Computed values

| Compound | Method | Atomic volume [A^3/atom] |
|---|---|---|
| ullmannite-type IrSbSe | SevenNet-l3i5 (machine-learned potential) | 20.6 |